Simulation summary

m-HfO2 (110) slab in vacuum (P21/c, 8 cation layers), with 3 HCl taken up on each face per 38 Å² cell by r2SCAN+rVV10 (remark: not checked against measurements) → mean bond length in cation plane 1 from each surface, averaged over both sides 2.202 Å, mean bond length in cation plane 2 from each surface, averaged over both sides 2.149 Å, mean bond length in cation plane 3 from each surface, averaged over both sides 2.128 Å, mean bond length in cation plane 4 from each surface, averaged over both sides 2.127 Å
hydroxylated (101) face of α-cristobalite (SiO2) bearing 4.9 Q³ silanols per nm², etch step (*CH2)2(*O)SiF + HF(g) + NH3(g) → (*CH2)2SiF2 + *OH + NH3(g) (HF breaking the Si-O back bond, with NH3 as the proton's relay; CH2 in place of two of the site's O neighbours), 1.63 nm² cell by transition-state theory on RPBE//r2SCAN+rVV10 (remark: r2SCAN+rVV10 missed its lab check on barriers) → log10 of the forward rate constant (s⁻¹) at 25 °C, starting from the adsorbed reactant -25.9, log10 of the forward rate constant (s⁻¹) at 250 °C, starting from the adsorbed reactant -10.3, log10 of the forward rate constant (s⁻¹) at 600 °C, starting from the adsorbed reactant -2.1